crystal	symmetry	case	method	result
ZrHfSnS6	P3m1	on the lattice of ZrHfSnSe6	r2SCAN+rVV10	bulk modulus B 16 GPa
Fe14CoIn intermetallic	Cmmm	-	DFT-PBEsol	average volume per atom 12 A^3/atom
NiCu4Al2	R-3m	-	SevenNet-0 (machine-learned potential)	c44 43.02 GPa; Poisson's ratio (Voigt–Reuss–Hill average) 0.342; aggregate compressional wave velocity V_P 4.923 km/s; polycrystalline transverse sound velocity 2.411 km/s; Debye temperature (elastic) 346.6 K
KZr2PbO6 (potassium zirconium lead oxide)	C2/c	-	DFT-PBEsol	formation enthalpy -2.5 eV/atom
Pb3MgS4	P4/mmm	+3% biaxial strain in the (001) plane, other dimensions held	DFT-HSE06	mean NN distance 2.743 Å; shortest bond length from Mg to its first coordination sphere 2.568 Å; maximum distance from Mg to its first-shell neighbors 3.012 Å
MgPd5Ga2	I4/mmm	on the lattice of MgPd5Cd2	DFT-r2SCAN	D(E) averaged from about 0.2 eV below to about 0.2 eV above E_F 0.370 states/eV per atom; arithmetic mean of the Voigt and Reuss shear moduli 31.72 GPa; VRH Young's modulus 85.35 GPa; c11 136.9 GPa; c12 56.69 GPa; c13 82.82 GPa
ScN	P42/mnm	-	DFT-r2SCAN	CBM effective mass 0.54 m_e
MnPtFe4 intermetallic	Cmmm	-	HISS	D(E) averaged from about 0.2 eV below to about 0.2 eV above E_F 0.325 states/eV per atom; DOS spin polarization near E_F -30.84 %; highest spin moment of any atom 4.224 Bohr magnetons
CGe13Si2	P3m1	-	DFT (LDA)	D(E) averaged from about 0.4 eV below to about 0.4 eV above E_F 0.085 states/eV per atom
InSbSSe2	P3m1	uniaxially strained by +1% along [11-20]	PET-OMAD-S+D3(BJ) (machine-learned potential)	strain energy 0.555 meV per atom; uniaxial stress (tension positive) 0.742 GPa
Ba2Ag2ZnO2S2	I4/mmm	-	SevenNet-0+D3(BJ) (machine-learned potential)	bulk modulus B 67 GPa
CdH12TeO9	R3	P = 3 GPa	DFT-HSE06	computed minimum direct band gap 5.968 eV
CsAcTe2 (cesium actinium telluride)	P6_3/mmc	-	DFT-r2SCAN	hole eff. mass (directional harmonic avg.) 0.736 m_e; arithmetic mean of the Voigt and Reuss shear moduli 13.29 GPa; VRH Young's modulus 33.68 GPa; c11 41.82 GPa; c12 16.64 GPa
Ni3Tl2SeS	R3m	in the unit cell of Pd3Tl2SeS	PBEsol+DMFT	long-time d-shell moment in the paramagnet (maximum over sites) 0.199 Bohr magnetons; largest unscreened (instantaneous) d-shell local moment 1.007 Bohr magnetons; m*/m_band 1.664
UCo4Pb	F-43m	-	MGGAC	computed E_gap 0.0 eV
PtNi6Au intermetallic	P4/mmm	biaxially strained by -2.25% in the (001) plane	EAM (force field)	average volume per atom 12 A^3/atom